Calculations on a Co2Pt3Ni4(001) slab (C2/m, no. 12) (11.1 Å film) with r2SCAN+rVV10 yield a net magnetization of 0.94 μ_B/atom. Calculations on a Fe3Ga2(10-11) slab (R-3m, no. 166) (4.2 Å film) with r²SCAN yield a net magnetization of 1.58 μ_B/atom. With r²SCAN, we obtain for Mn3Fe9CoNi2 (Cm, no. 8) a net magnetization of 2.62 μ_B/atom. With PBEsol, we obtain for Sr2AgPdNi8 (P-6m2, no. 187) (remark: doubtful) a net magnetization of 0.29 μ_B/atom. Calculations on RhNi3Pt (Cm) with PBEsol yield a net magnetization of 0.56 μ_B/atom. Calculations on a TiMnIrGe(110) slab (F-43m, no. 216) (8.4 Å film) with PBEsol yield a net magnetization of 0.31 μ_B/atom. Calculations on a Zr5VRu4(110) slab (P4/mmm, no. 123) (9.1 Å film) with PBEsol (remark: doubtful) yield a net magnetization of 0.04 μ_B/atom. With HSE06, we obtain for a RbAmO2F2(11-20) slab (R-3m, no. 166) (8.5 Å film) a net magnetization of 0.67 μ_B/atom. Calculations on the (110) surface of Nb2CrRu (P4/mmm) (6.6 Å film) with r²SCAN yield a net magnetization of 0.41 μ_B/atom. Calculations on a Pd2Ni(001) slab (I4/mmm, no. 139) (5.4 Å film) with WC yield a net magnetization of 0.51 μ_B/atom. Calculations on a thin film exposing the (100) face of WIr3 (about 9 Å thick ({0001} on the underlying hexagonal axes), with Co for the outermost Ir) with r²SCAN yield a net magnetization of 0.49 μ_B/atom. Calculations on the (010) surface of monoclinic FeAsO4 (P21/c) (12.2 Å film) with HISS (remark: not the ground state) yield a net magnetization of 0.83 μ_B/atom. With v2-sregTM, we obtain for SmOF (Pnma) a net magnetization of 1.67 μ_B/atom. With HSE06, we obtain for MgLa2MnO6 (R-3) a net magnetization of 0.30 μ_B/atom. Calculations on a Fe5Ga(100) slab (C2/m, no. 12) (13.8 Å film) with HSE06 yield a net magnetization of 2.37 μ_B/atom. With r²SCAN, we obtain for CsVMo2O8 (P-3m1, no. 164) a net magnetization of 0.17 μ_B/atom.